| compound | symmetry | system | functional | remark | result | experiment |
|---|---|---|---|---|---|---|
| SrSi$_2$ | P$\bar{3}$m1 | - | DFT (PBEsol) | - | electronic density of states near the Fermi level (within about 0.4 eV) 0.257 states/eV per atom | - |
| La$_3$AlGa$_2$O$_9$ | P$\bar{3}$m1 | - | DFT (PBE) | - | cell volume per atom 11.7 Å³ per atom | - |
| ordered Ge$_{0.1}$Si$_{0.9}$ | R3m | - | HSEsol | - | calculated width of the largest electronic gap close to E$_F$ 1.062 eV; calculated energy separation between the highest filled and lowest empty states 1.062 eV | - |
| Nb$_2$CN | P$\bar{3}$m1 | - | DFT (PBEsol) | - | unit-cell edge length a 3.014 Å; cell parameter along the c axis 5.428 Å | - |
| BiSb3S6 | Cm | - | r2SCAN+D3(BJ) | - | average distance d$_{avg}$ from Sb to the 3 nearest atoms 2.562 Å; average distance d$_{avg}$ from Bi to the 3 nearest atoms 2.599 Å | - |
| ordered W$_{0.5}$Mo$_{0.5}$SSe | Pm | two-dimensional structure, 1L | r2SCAN+D3(BJ) | - | energy of cleavage 0.44 J/m² | - |
| (0001)-oriented α-quartz SiO$_2$ surface | P3$_1$21 | 7.4 Å thick | DFT (PBEsol) | - | surface energy σ 2.34 J/m² | SiO2 (quartz, P3121): mean surface energy = 0.78 J/m² (powder) |
| YNbO$_4$ | P2/c | - | BLYP | doubtful: it includes the strain energy of another functional's geometry | E$_{form}$ -3.36 eV/atom | - |